First-principles data

- Sc<sub>2</sub>AlSi<sub>2</sub> (space group P4/mbm), pair: Al Si: PET-MAD scaled to r2SCAN, in a cluster expansion on structures that the potential relaxed and DFT didn't (remark: or higher) disordering temperature T<sub>dis</sub> (DFT-scaled MLIP-CE) 4000 K, onset temperature of the fully disordered phase (DFT-scaled ML-potential cluster expansion) 4000 K
- Ba<sub>6</sub>Ca<sub>2</sub>Bi<sub>3</sub>AsSe<sub>2</sub> (space group C2): r²SCAN formation energy from the elements -1.5 eV atom⁻¹